| crystal | space group | method | volume per atom [Å³/atom] |
|---|---|---|---|
| AcThP2 | #166 | DFT (r2SCAN) | 28.0 |